Simulation summary

Within r²SCAN, orthorhombic BeZnTe2 in #33 (remark: doubtful) is found to have an electron effective mass of 0.40 m_e.
Sc3Y2Ga2N7 in R3m (-2.4% biaxial strain in the (0001) plane) was studied in GGA-PBEsol (remark: doubtful: the gap is so narrow that the bands may be inverted), where its hole mass (harmonic mean over directions) equals 0.537 m_e.
Within rigid-ion Morse (force field), rhombohedral Ba3NiO4 in #167 (-1% [0001] uniaxial strain) is found to have a volume of 18.8 Å³/atom.
tetragonal K2MnBr4 in #139 (keeping the Rb2MnBr4 lattice) was studied in HSE, where its mean distance to the nearest neighbour equals 2.915 Å and its mean distance from the K site to its 9 nearest neighbours equals 3.684 Å.
Within PBEsol+U, CaTiPb2O6 in F-43m is found to have a calculated smallest direct gap of 1.894 eV.
Within r2SCAN+D3(BJ), monoclinic Sc2Bi2Sb2Te9 in #8 (under an applied pressure of 4 GPa) is found to have a lattice constant a of 20.00 Å, a lattice constant b of 4.139 Å, a lattice constant c of 13.90 Å, a density of 7.050 g/cm³, a mean distance to the nearest neighbour of 2.903 Å and a shortest distance from Sc to its first shell of neighbours of 2.871 Å.
Within r²SCAN, orthorhombic Hf4TiAl3 in #69 (under biaxial strain of +3% in the (001) plane) (remark: doubtful) is found to have an energy relative to the unstrained cell of 16.20 meV/atom.
triclinic Ca2LaRuO6 in #2 was studied in HSE (remark: doubtful), where its magnetic moment equals 0.30 μB/atom.
monoclinic FeCo6Ga3 in #11 (-1.5% [100] uniaxial strain) was studied in r²SCAN, where its density of states within about 0.4 eV of the Fermi level equals 0.486 states/eV per atom, its spin polarisation near the Fermi level equals -30.87 %, its largest spin moment on one atom equals 3.051 μB, its energy relative to the unstrained cell equals 2.109 meV/atom and its uniaxial stress, positive in tension equals -3.944 GPa.
Within vdW-DF2, trigonal PbSn2S3 in #164 (remark: without LO-TO splitting) is found to have a highest zone-center phonon of 220 cm-1.
Sc2YAlO6 in R-3 was studied in SevenNet-0 (machine-learned potential), where its formation energy equals -3.33 eV/atom.
Within AM05, tetragonal CaAl2Te4 in #97 (remark: doubtful: it includes the strain energy of another functional's geometry) is found to have a formation energy of -0.72 eV/atom.